Calculated properties

1. Co3Cu (R-3m): r²SCAN reflectivity at 450 nm 58 %, reflectivity at 550 nm 63 %, reflectivity at 633 nm 65 %, reflectivity at 650 nm 66 %
2. SrNi3 (R-3m, #166): r²SCAN reflectivity at 450 nm 53 %, reflectivity at 550 nm 51 %, reflectivity at 633 nm 54 %, reflectivity at 650 nm 54 %
3. Rh2Se (Cmcm, #63): r2SCAN+rVV10 reflectivity at 450 nm 61 %, reflectivity at 550 nm 56 %, reflectivity at 633 nm 57 %, reflectivity at 650 nm 58 %
4. YPdZnGe2 (I-4m2, #119): r²SCAN reflectivity at 450 nm 50 %, reflectivity at 550 nm 47 %, reflectivity at 633 nm 51 %, reflectivity at 650 nm 51 %
5. LaScZn2 (P4/mmm, #123): r²SCAN reflectivity at 450 nm 62 %, reflectivity at 550 nm 55 %, reflectivity at 633 nm 54 %, reflectivity at 650 nm 54 %
6. Y2AgGa9 (P4/mmm, #123): r²SCAN reflectivity at 450 nm 75 %, reflectivity at 550 nm 73 %, reflectivity at 633 nm 72 %, reflectivity at 650 nm 72 %
7. Mg5AgIn6 (Immm, #71): r²SCAN reflectivity at 450 nm 84 %, reflectivity at 550 nm 83 %, reflectivity at 633 nm 79 %, reflectivity at 650 nm 78 %
8. Ag4AuTe5 (I4/m, #87): r2SCAN+rVV10 reflectivity at 450 nm 27 %, reflectivity at 550 nm 57 %, reflectivity at 633 nm 79 %, reflectivity at 650 nm 81 %
9. TiIrPdAl (F-43m, #216): r²SCAN reflectivity at 450 nm 39 %, reflectivity at 550 nm 43 %, reflectivity at 633 nm 38 %, reflectivity at 650 nm 39 %
10. Ag6ZnGa8 (R-3, #148): r²SCAN reflectivity at 450 nm 76 %, reflectivity at 550 nm 75 %, reflectivity at 633 nm 76 %, reflectivity at 650 nm 76 %
11. SrGaAl (P4/nmm, #129): r²SCAN reflectivity at 450 nm 58 %, reflectivity at 550 nm 62 %, reflectivity at 633 nm 57 %, reflectivity at 650 nm 56 %
12. Ba2CaYTe4 (P2/m, #10): r2SCAN+rVV10 reflectivity at 450 nm 25 %, reflectivity at 550 nm 17 %, reflectivity at 633 nm 14 %, reflectivity at 650 nm 13 %
13. Pd5AuZn4 (P4/mmm, #123): r²SCAN reflectivity at 450 nm 50 %, reflectivity at 550 nm 56 %, reflectivity at 633 nm 64 %, reflectivity at 650 nm 65 %
14. La2CuAl (Imm2): r²SCAN reflectivity at 450 nm 58 %, reflectivity at 550 nm 60 %, reflectivity at 633 nm 63 %, reflectivity at 650 nm 63 %
15. Ca5CuAg2 (Pbam): r²SCAN reflectivity at 450 nm 65 %, reflectivity at 550 nm 76 %, reflectivity at 633 nm 76 %, reflectivity at 650 nm 75 %
16. Nb4GaC2S (P-6m2): r²SCAN reflectivity at 450 nm 48 %, reflectivity at 550 nm 48 %, reflectivity at 633 nm 50 %, reflectivity at 650 nm 52 %